GaSc6InN8 (C2/m); PBEsol; mean Ga-site bond distance (CN = 6) 2.205 angstrom
Sn$_2$SiC (R3m), at 4 GPa; r²SCAN+rVV10; change in cell volume -4.987 %